Task: estimate the DFT-HSE06 result for interstitial H near the interface of nitrided SiO$_2$ on 4H-SiC(11$\bar{2}$0) (1.4 Å from interface 1 in a-SiO$_2$, bonded to 1 N for q = +1 and to 1 Si for q = -1) (remark: one site in one model; shallow levels aren't counted; its depth differs with its charge).
Answer: stable charge with the Fermi level at the VBM of 4H-SiC 1 e and stable charge with the Fermi level at the CBM of 4H-SiC -1 e

Task: estimate the TASK result for a C vacancy near the interface of Al2O3 on 4H-SiC(0001) (4.0 Å into the 4H-SiC from interface 1, the Si face, (0001), of 4H-SiC against Al2O3, at a site bonded to 4 Si) (remark: one site in one model; shallow levels aren't counted).
Answer: stable charge with the Fermi level at the VBM of 4H-SiC 2 e and stable charge with the Fermi level at the CBM of 4H-SiC -2 e